Calculated properties

Rb2KNb3O9 (space group P3m1) | SOGGA11-X | theoretical energy band gap 5.8 eV
TaNb3C2N2 (space group P-6m2), (11-20) surface plane, 6.0 Å slab | r2SCAN meta-GGA | theoretical energy band gap 0.0 eV